Computed values

| Compound | Case | Functional | Result |
|---|---|---|---|
| third transition state in the aqueous cleavage of the Si-H bond of SiF3-H by water (helped by NH3) | 3 further explicit waters, etchant at 1 mol/L, associative path; at this point: Si-H breaks and 3 H transfers | B3LYP-D4/C-PCM | internuclear distance of the scissile Si–H bond to the leaving group 1.642 Å; magnitude of the imaginary frequency ν‡ 781 cm⁻¹ |
| transition state for the abstraction channel leading to Si(CH3)3 + NH3 in the gas-phase reaction of SiH(CH3)3 with NH2 | via the spin-doublet route | ωB97X-D3(BJ) | Si-H distance (breaking bond) 1.61 Å; Mayer bond order of the breaking Si–H bond 0.70; length of the forming N–H bond 1.47 Å; Mayer bond order (MBO) of the N–H bond being formed 0.33 |
| the first transition state in the aqueous oxidation of the Si-H bond of Si(SiH3)2(OH)-H (a cluster model of silicon) by H2O2 with F⁻ | 3 further explicit waters, etchant at 1 mol/L, its parts already together, multistep oxidation; at this point: Si-O forms and H transfer | B3LYP-D4/C-PCM | internuclear distance of the scissile Si–H bond to the leaving group 1.482 Å; magnitude of the imaginary frequency ν‡ 96 cm⁻¹; length of the forming Si–O bond 2.111 Å; entering group–reaction centre–leaving group angle 83 ° |
| first transition state in the aqueous oxidation of the Si-H bond of Si(GeH3)(SiH3)2-H (a cluster model of SiGe) by H2O2 | 3 further explicit waters, etchant at 1 mol/L, multistep oxidation; at this point: Si-O forms and 2 H transfers | B3LYP-D4/C-PCM | internuclear distance of the scissile Si–H bond to the leaving group 1.493 Å; magnitude of the imaginary frequency ν‡ 522 cm⁻¹; length of the forming Si–O bond 1.975 Å; entering group–reaction centre–leaving group angle 87 ° |